DFT results

formula  space group  system  functional  remark  result
hydroxylated monoclinic ZrO2(-111), with 4.5 bridging OH per nm²  -  reaction O-H* + Ru(EtCp)2 → O-Ru(EtCp)* + EtCpH (Ru(EtCp)2 = bis(ethylcyclopentadienyl)ruthenium), 1.33 nm² cell, gas at 10 Pa  transition-state theory on r2SCAN+rVV10  this method missed its lab check on sticking probabilities; an upper limit  log10 of the net rate per site in s⁻¹ at 150 °C, ignoring competing reactions -11.5; log10 of the net rate per site in s⁻¹ at 250 °C, ignoring competing reactions -9.7; log10 of the net rate per site in s⁻¹ at 350 °C, ignoring competing reactions -8.4; log10 of the net rate per site in s⁻¹ at 450 °C, ignoring competing reactions -7.5
gaseous GeCl(NCMe)  -  name: (acetonitrile)chlorogermanium  ωB97M-V//ωB97X-D3(BJ)  not checked against measurements  adiabatic ionization energy 5.96 eV
a-InGaZnO₄ cooled at a rate of 3 × 10¹² K/s  -  Zn atom (neighbours O at 1.89, 1.91, 1.98 and 2.09 Å; nearest metal Zn at 2.68 Å), defect-free, quenched sample 2  LAK ΔSCF on r2SCAN geometries  not checked against measurements; a learned potential made the glass  Zn 2p chemical shift in binding energy, referenced to the average of all Zn sites in the defect-free film -0.49 eV
ZrN  Fm-3m  Zn migration by the vacancy mechanism, on N's site, paired with a vacancy of N  r2SCAN meta-GGA  not checked against measurements  vacancy–solute binding energy, positive for attraction 0.17 eV